crystal	symmetry	case	method	electron affinity [eV]
monoclinic AsGa$_{2}$InSb$_{2}$	Cm, #8	(010)-oriented surface, 8.6 Å thick	GAM	3.71